Computed values

gaseous WCl3(NH2) (name: amidotrichlorotungsten) was studied in ωB97M-V//ωB97X-D3(BJ), where its W 5d share of the extra electron's orbital in the relaxed anion equals 71 %, its Cl 3p share of the extra electron's orbital in the relaxed anion equals 24 % and its root-mean-square radius of the extra electron's orbital in the relaxed anion equals 1.7 Å.
Within ωB97M-V//ωB97X-D3(BJ), gaseous WCl5(AsH3) (name: (arsine)pentachlorotungsten) is found to have a W 5d share of the extra electron's orbital in the relaxed anion of 66 %, a Cl 3p share of the extra electron's orbital in the relaxed anion of 30 % and a root-mean-square radius of the extra electron's orbital in the relaxed anion of 1.8 Å.
gaseous WSCl4 (name: tetrachlorosulfidotungsten) was studied in ωB97M-V//ωB97X-D3(BJ), where its W 5d share of the extra electron's orbital in the relaxed anion equals 70 %, its Cl 3p share of the extra electron's orbital in the relaxed anion equals 27 % and its root-mean-square radius of the extra electron's orbital in the relaxed anion equals 1.7 Å.
gaseous WHF5 (name: pentafluorohydridotungsten) was studied in ωB97M-V//ωB97X-D3(BJ), where its W 5d share of the extra electron's orbital in the relaxed anion equals 71 %, its F 2p share of the extra electron's orbital in the relaxed anion equals 23 %, its share of the extra electron's orbital in the relaxed anion that lies outside the free atoms' occupied shells equals 5 % and its root-mean-square radius of the extra electron's orbital in the relaxed anion equals 1.3 Å.
gaseous WBr3 (name: tungsten tribromide) was studied in ωB97M-V//ωB97X-D3(BJ), where its W 5d share of the extra electron's orbital in the relaxed anion equals 64 %, its Br 4p share of the extra electron's orbital in the relaxed anion equals 27 %, its W 6s share of the extra electron's orbital in the relaxed anion equals 4 % and its root-mean-square radius of the extra electron's orbital in the relaxed anion equals 1.9 Å.
Within ωB97M-V//ωB97X-D3(BJ), gaseous WCl3Br2 (name: dibromotrichlorotungsten) is found to have a W 5d share of the extra electron's orbital in the relaxed anion of 66 %, a Br 4p share of the extra electron's orbital in the relaxed anion of 20 %, a Cl 3p share of the extra electron's orbital in the relaxed anion of 11 % and a root-mean-square radius of the extra electron's orbital in the relaxed anion of 1.8 Å.
gaseous WCp2H (name: bis(cyclopentadienyl)hydridotungsten) was studied in ωB97M-V//ωB97X-D3(BJ), where its W 5d share of the extra electron's orbital in the relaxed anion equals 72 %, its C 2p share of the extra electron's orbital in the relaxed anion equals 17 %, its W 6s share of the extra electron's orbital in the relaxed anion equals 6 % and its root-mean-square radius of the extra electron's orbital in the relaxed anion equals 1.8 Å.
Within ωB97M-V//ωB97X-D3(BJ), gaseous WF2 (name: tungsten difluoride) (remark: a ground state's spin is unsure) is found to have a W 5d share of the extra electron's orbital in the relaxed anion of 83 %, a F 2p share of the extra electron's orbital in the relaxed anion of 14 % and a root-mean-square radius of the extra electron's orbital in the relaxed anion of 1.3 Å.
gaseous WF5(NHtBu) (name: (tert-butylamido)pentafluorotungsten) was studied in ωB97M-V//ωB97X-D3(BJ), where its W 5d share of the extra electron's orbital in the relaxed anion equals 70 %, its F 2p share of the extra electron's orbital in the relaxed anion equals 21 %, its share of the extra electron's orbital in the relaxed anion that lies outside the free atoms' occupied shells equals 6 % and its root-mean-square radius of the extra electron's orbital in the relaxed anion equals 1.4 Å.
Within ωB97M-V//ωB97X-D3(BJ), gaseous WF3(NH2) (name: amidotrifluorotungsten) is found to have a W 5d share of the extra electron's orbital in the relaxed anion of 77 %, a F 2p share of the extra electron's orbital in the relaxed anion of 14 %, a share of the extra electron's orbital in the relaxed anion that lies outside the free atoms' occupied shells of 4 % and a root-mean-square radius of the extra electron's orbital in the relaxed anion of 1.3 Å.
gaseous WO2Me2 (name: dimethyldioxotungsten) was studied in ωB97M-V//ωB97X-D3(BJ), where its W 5d share of the extra electron's orbital in the relaxed anion equals 70 %, its O 2p share of the extra electron's orbital in the relaxed anion equals 11 %, its H 1s share of the extra electron's orbital in the relaxed anion equals 6 %, its W 6s share of the extra electron's orbital in the relaxed anion equals 5 % and its root-mean-square radius of the extra electron's orbital in the relaxed anion equals 1.6 Å.
Within ωB97M-V//ωB97X-D3(BJ), gaseous WO2Cl2 (name: dichlorodioxotungsten) is found to have a W 5d share of the extra electron's orbital in the relaxed anion of 60 %, a Cl 3p share of the extra electron's orbital in the relaxed anion of 18 %, a O 2p share of the extra electron's orbital in the relaxed anion of 10 %, a W 6s share of the extra electron's orbital in the relaxed anion of 6 %, a share of the extra electron's orbital in the relaxed anion that lies outside the free atoms' occupied shells of 5 % and a root-mean-square radius of the extra electron's orbital in the relaxed anion of 1.7 Å.
Within ωB97M-V//ωB97X-D3(BJ), gaseous WCl2Br2 (name: dibromodichlorotungsten) is found to have a W 5d share of the extra electron's orbital in the relaxed anion of 70 %, a Br 4p share of the extra electron's orbital in the relaxed anion of 13 %, a Cl 3p share of the extra electron's orbital in the relaxed anion of 12 % and a root-mean-square radius of the extra electron's orbital in the relaxed anion of 1.8 Å.
Within ωB97M-V//ωB97X-D3(BJ), gaseous WEtCl5 (name: pentachloro(ethyl)tungsten) is found to have a W 5d share of the extra electron's orbital in the relaxed anion of 66 %, a Cl 3p share of the extra electron's orbital in the relaxed anion of 30 % and a root-mean-square radius of the extra electron's orbital in the relaxed anion of 1.8 Å.
Within ωB97M-V//ωB97X-D3(BJ), gaseous WOCl4(C2H4) (name: tetrachloro(ethylene)oxotungsten) is found to have a W 5d share of the extra electron's orbital in the relaxed anion of 68 %, a Cl 3p share of the extra electron's orbital in the relaxed anion of 29 % and a root-mean-square radius of the extra electron's orbital in the relaxed anion of 1.7 Å.